DFT results

[LDA] Au4In3Sb (P2/c, monoclinic) (remark: doubtful: it includes the strain energy of another functional's geometry): formation energy per atom = -0.09 eV per atom
[SevenNet-0 (machine-learned potential)] TaTi5 (P-62m, hexagonal): formation energy per atom = 0.01 eV per atom
[WC] Li3AuCl4 (R3m) (remark: doubtful: it includes the strain energy of another functional's geometry): formation energy per atom = -1.34 eV per atom
[BEEF-vdW] C18H12N4 (P-1) (remark: doubtful: it includes the strain energy of another functional's geometry): formation energy per atom = 0.05 eV per atom
[SevenNet-0 (machine-learned potential)] Ba2O2Se2Sn (P21/m, monoclinic): formation energy per atom = -1.83 eV per atom
[PET-OMAD-S (machine-learned potential)] CdHg4S3Te2 (Imm2, orthorhombic): formation energy per atom = -0.21 eV per atom
[rev-vdW-DF2] MoIrCuAl5 (P3m1) (remark: doubtful: it includes the strain energy of another functional's geometry): formation energy per atom = -0.33 eV per atom
[vdW-DF3-opt1] Ag6AuSc4Zn (I4mm, tetragonal): formation energy per atom = -0.42 eV per atom
[PBEsol] Mg2Nb2O8Sr (R3m, rhombohedral): formation energy per atom = -2.61 eV per atom
[r²SCAN] Al6CoPt2Ru (P3m1, trigonal): formation energy per atom = -0.74 eV per atom
[PBEsol] Ba2CoO6Os (Fm-3m, cubic) (remark: not the ground state): formation energy per atom = -1.89 eV per atom
[HSE06] Gd2InLi2 (P4/mbm, tetragonal): formation energy per atom = -0.19 eV per atom
[SevenNet-l3i5+D3(BJ) (machine-learned potential)] Rb5RhSO2 (P4/mmm): formation energy per atom = -0.93 eV per atom
[SevenNet-l3i5+D3(BJ) (machine-learned potential)] C5H2BrI2N (P21/c, monoclinic): formation energy per atom = 0.05 eV per atom
[optB86b-vdW] Ag4CdSc5 (P4/mmm, tetragonal): formation energy per atom = -0.30 eV per atom
[r²SCAN] Br2CS4 (Pna21, orthorhombic) (remark: doubtful: it includes the strain energy of another functional's geometry): formation energy per atom = 0.02 eV per atom
[PET-OMAD-S (machine-learned potential)] Cu3Pt3Rh2 (C222, orthorhombic): formation energy per atom = -0.03 eV per atom
[LDA] SSnTe (Cm, monoclinic) (remark: doubtful: it includes the strain energy of another functional's geometry): formation energy per atom = -0.17 eV per atom
[PBEsol] BaZrP2 (P4/nmm): formation energy per atom = -1.14 eV per atom
[LDA] TiTaWCo (F-43m): formation energy per atom = -0.18 eV per atom
[SCAN] Al6BInN8 (P3m1, trigonal) (remark: doubtful: it includes the strain energy of another functional's geometry): formation energy per atom = -1.20 eV per atom
[PBEsol] CrO6Re (P4/mmm, tetragonal): formation energy per atom = -1.51 eV per atom
[PBEsol] PSc4Te4 (I4/m, tetragonal): formation energy per atom = -1.22 eV per atom
[r²SCAN] In2Au2Al3Sb7 (R3m): formation energy per atom = -0.12 eV per atom
[PET-OMat-S (machine-learned potential)] CrSbTi (Pnma, orthorhombic): formation energy per atom = -0.11 eV per atom
[RPA@PBEsol] TaMnAl2 (P4/mmm) (remark: doubtful: it includes the strain energy of another functional's geometry): formation energy per atom = -0.23 eV per atom
[vdW-DF3-opt1] C4MoSi2Ta (P3m1, trigonal): formation energy per atom = 0.07 eV per atom
[vdW-DF-cx] Cu3Ni (P4/mmm) (remark: doubtful: it includes the strain energy of another functional's geometry): formation energy per atom = 0.02 eV per atom
[PBEsol] Lu2Se7Si2 (C2/m, monoclinic): formation energy per atom = -0.83 eV per atom
[PET-OMAD-S (machine-learned potential)] As4Ca2In2Sr (P1, triclinic), chemically ordered, P1: formation energy per atom = -0.80 eV per atom
[WC] Pt2CuGa (P4/mmm): formation energy per atom = -0.47 eV per atom
[r²SCAN] MoO6Ta2 (P-31m, trigonal): formation energy per atom = -2.55 eV per atom